{"compound": "Ta(NH)F5* → Ta(HF)NF4* on the N-terminated ε-TaN(10-11) surface", "method": "r²SCAN+rVV10//rev-vdW-DF2", "remark": "the same calculation in rev-vdW-DF2 missed its lab check; a lower path, on which other bonds change too, may exist; the barrier may be far too high, as the path may not begin at the reactant's lowest pose; only an estimate, as no saddle converged", "activation barrier relative to the adsorbed reactant [eV]": 2.38}
{"compound": "SiBr2N(CH3)2* → N(CH3)2* + SiBr2* on Si-terminated C54-TiSi2(111)", "method": "optB88-vdW//rev-vdW-DF2", "remark": "the same calculation in rev-vdW-DF2 missed its lab check", "activation barrier relative to the adsorbed reactant [eV]": 0.64}
{"compound": "the reaction Ir(acac)(CO)2* → Ir(CH3C(O)CC(CH3)O)(CO)2* + H* on Ir(111) precovered with 2.5 acac per nm²", "system": "1.61 nm² cell, acac: acetylacetonate", "method": "r²SCAN+rVV10//rev-vdW-DF2", "remark": "the same calculation in rev-vdW-DF2 missed its lab check on clean surfaces' barriers", "activation barrier relative to the adsorbed reactant [eV]": 0.68, "saddle-point energy with respect to the gaseous reactant [eV]": -1.40, "transition-state energy relative to that on the clean surface, both referenced to the gas phase [eV]": 1.17}
{"compound": "dissociation of CH3* into CH2* and H* on Si-terminated hexagonal MoSi2(10-11)", "method": "r²SCAN+rVV10//rev-vdW-DF2", "remark": "the same calculation in rev-vdW-DF2 missed its lab check", "activation barrier relative to the adsorbed reactant [eV]": 0.94}
{"compound": "the reaction NH2CH2CH2NH* → NH2CH2CH2N* + H* on Al/Ni-terminated NiAl(110)", "method": "rev-vdW-DF2", "remark": "this method missed its lab check", "activation barrier relative to the adsorbed reactant [eV]": 0.97}
{"compound": "dissociation of adsorbed Al(C2H5)I into adsorbed Al(C2H5) and an adsorbed I atom on Al-terminated γ-TiAl(110)", "method": "RPBE//rev-vdW-DF2", "activation barrier relative to the adsorbed reactant [eV]": 0.04}
{"compound": "the reaction AlH2(hfac)* → AlH(hfac)* + H* on Ru(0001)", "system": "hfac: hexafluoroacetylacetonate", "method": "r²SCAN+rVV10//rev-vdW-DF2", "remark": "the same calculation in rev-vdW-DF2 missed its lab check", "activation barrier relative to the adsorbed reactant [eV]": 0.01, "saddle-point energy with respect to the gaseous reactant [eV]": -4.54}
{"compound": "fragmentation of adsorbed CH3NC(CH2)N into CH2CN and CH3N adspecies on Al-terminated RuAl(100)", "method": "r²SCAN+rVV10//rev-vdW-DF2", "remark": "the same calculation in rev-vdW-DF2 missed its lab check", "activation barrier relative to the adsorbed reactant [eV]": 1.55}
{"compound": "the reaction CH3CHCHC* → CH3CCHC* + H* on Rh(111)", "method": "RPBE//rev-vdW-DF2", "activation barrier relative to the adsorbed reactant [eV]": 0.69}
{"compound": "surface reaction Al(CH3CH(CH2)CH3)I(ads) → AlI(ads) + CH3CH(CH2)CH3(ads) on Al3Sc(111) with Al/Sc termination", "method": "r²SCAN+rVV10//rev-vdW-DF2", "remark": "the same calculation in rev-vdW-DF2 missed its lab check", "activation barrier relative to the adsorbed reactant [eV]": 1.28}
{"compound": "the reaction SiHI* → SiH* + I* on Si-terminated ZrSi2(021) (axes c < a < b)", "method": "optB88-vdW//rev-vdW-DF2", "remark": "the same calculation in rev-vdW-DF2 missed its lab check", "activation barrier relative to the adsorbed reactant [eV]": 0.18}
{"compound": "SiH3SiHSiH3* → SiH3SiH* + SiH3* on Ni-terminated δ-Ni2Si(100) (lattice parameters b < a < c)", "method": "optB88-vdW//rev-vdW-DF2", "remark": "the same calculation in rev-vdW-DF2 missed its lab check; a bond is so stretched that an adsorbate may be little more than its pieces; the barrier may be too low, as DFT didn't follow the whole path; only an estimate, as no saddle converged", "activation barrier relative to the adsorbed reactant [eV]": 0.41}
{"compound": "loss of one O atom from adsorbed HCHO to the surface, forming CH2* and O*, on Si-terminated CoSi2(111)", "method": "RPBE//rev-vdW-DF2", "activation barrier relative to the adsorbed reactant [eV]": 0.54, "saddle-point energy with respect to the gaseous reactant [eV]": 0.01}
{"compound": "the reaction PF* → F* + P* on Si-terminated PtSi(011) (axes b < a < c)", "method": "r²SCAN+rVV10//rev-vdW-DF2", "remark": "the same calculation in rev-vdW-DF2 missed its lab check", "activation barrier relative to the adsorbed reactant [eV]": 0.37}
{"compound": "reaction TiCpCl3* → TiCpCl2* + Cl* on Si-terminated TiSi(210) (axes b < c < a)", "method": "optB88-vdW//rev-vdW-DF2", "remark": "the same calculation in rev-vdW-DF2 missed its lab check", "activation barrier relative to the adsorbed reactant [eV]": 0.12, "saddle-point energy with respect to the gaseous reactant [eV]": -2.05}
{"compound": "the reaction CH3CH(CH2)CH3* → CH3C(CH2)CH3* + H* on Al/Rh-terminated RhAl(110)", "method": "r²SCAN+rVV10//rev-vdW-DF2", "remark": "the same calculation in rev-vdW-DF2 missed its lab check", "activation barrier relative to the adsorbed reactant [eV]": 0.41}
{"compound": "CH3NHCHCH2* → CH3NHCCH2* + H* on Co/Si-terminated CoSi(100)", "method": "r²SCAN+rVV10//rev-vdW-DF2", "remark": "the same calculation in rev-vdW-DF2 missed its lab check; the slab's lower magnetic state isn't used", "activation barrier relative to the adsorbed reactant [eV]": 0.88, "saddle-point energy with respect to the gaseous reactant [eV]": -1.15}
{"compound": "the reaction CH3* → CH2* + H* on Ni(111)", "method": "optB88-vdW//rev-vdW-DF2", "remark": "the same calculation in rev-vdW-DF2 missed its lab check", "activation barrier relative to the adsorbed reactant [eV]": 0.69}
{"compound": "CH3N(C)CHCH* → CH3N(C)CHC* + H* on Al/Co-terminated CoAl(110)", "method": "RPBE//rev-vdW-DF2", "remark": "the program warned about an electronic state", "activation barrier relative to the adsorbed reactant [eV]": 0.27}
{"compound": "CHCHCHCHCH* dissociation to CHCHCHCCH* and H* on NiSi(010) with mixed Ni/Si termination (indexed with b < a < c)", "method": "optB88-vdW//rev-vdW-DF2", "remark": "the same calculation in rev-vdW-DF2 missed its lab check; the surface itself rearranges", "activation barrier relative to the adsorbed reactant [eV]": 1.28}
{"compound": "dissociation of adsorbed AlH2Br into adsorbed AlHBr and H on W(110)", "method": "RPBE//rev-vdW-DF2", "activation barrier relative to the adsorbed reactant [eV]": 0.03, "saddle-point energy with respect to the gaseous reactant [eV]": -2.88}
{"compound": "the reaction HCN* → CH* + N* on Al-terminated θ-CuAl2(001)", "method": "RPBE//rev-vdW-DF2", "remark": "the surface itself rearranges", "activation barrier relative to the adsorbed reactant [eV]": 1.00}
{"compound": "the reaction SiH2OH* → SiHOH* + H* on Mo(111)", "method": "rev-vdW-DF2", "remark": "this method missed its lab check", "activation barrier relative to the adsorbed reactant [eV]": 0.24}
{"compound": "the reaction CH2C(O)CHC(C)O* → CH2C(O)CHCC* + O* on Co(0001)", "method": "rev-vdW-DF2", "remark": "this method missed its lab check", "activation barrier relative to the adsorbed reactant [eV]": 0.99}
{"compound": "fragmentation of adsorbed Ti(C2H4)(CH3)Cl2 into Ti(CH3)Cl2 and C2H4 adspecies on Al-terminated Al3Ti(110)", "method": "optB88-vdW//rev-vdW-DF2", "remark": "the same calculation in rev-vdW-DF2 missed its lab check", "activation barrier relative to the adsorbed reactant [eV]": 0.54}
{"compound": "loss of one F atom from adsorbed SiFN(CH3)2 to the surface, forming SiN(CH3)2* and F*, on Si-terminated NiSi2(111)", "method": "rev-vdW-DF2", "remark": "this method missed its lab check", "activation barrier relative to the adsorbed reactant [eV]": 1.00}
{"compound": "loss of one H atom from adsorbed HN(CH3)2 to the surface, forming N(CH3)2* and H*, on Si-terminated TaSi2(10-12)", "method": "rev-vdW-DF2", "remark": "this method missed its lab check", "activation barrier relative to the adsorbed reactant [eV]": 0.97, "saddle-point energy with respect to the gaseous reactant [eV]": -0.22}
{"compound": "loss of one F atom from adsorbed SiF2I to the surface, forming SiFI* and F*, on Si-terminated WSi2(112) in the tetragonal phase", "method": "RPBE//rev-vdW-DF2", "activation barrier relative to the adsorbed reactant [eV]": 0.64}
{"compound": "the reaction CHC* → C2* + H* on Si-terminated Mo5Si3(110)", "method": "rev-vdW-DF2", "remark": "this method missed its lab check; the barrier may be far too high, as the path may not begin at the reactant's lowest pose", "activation barrier relative to the adsorbed reactant [eV]": 1.62}
{"compound": "splitting of CH2C(CH)O* into co-products CHCO* and CH2* on the (111) face of copper", "method": "r²SCAN+rVV10//rev-vdW-DF2", "remark": "the same calculation in rev-vdW-DF2 missed its lab check", "activation barrier relative to the adsorbed reactant [eV]": 1.09}
{"compound": "loss of one I atom from adsorbed SiI2N(CH3)2 to the surface, forming SiIN(CH3)2* and I*, on Si-terminated NbSi2(10-12)", "method": "r²SCAN+rVV10//rev-vdW-DF2", "remark": "the same calculation in rev-vdW-DF2 missed its lab check", "activation barrier relative to the adsorbed reactant [eV]": 0.32}
{"compound": "CH3CHCH* → CH3CCH* + H* on Hf/N-terminated HfN(100)", "method": "rev-vdW-DF2", "remark": "this method missed its lab check; the program warned about an electronic state", "activation barrier relative to the adsorbed reactant [eV]": 1.02}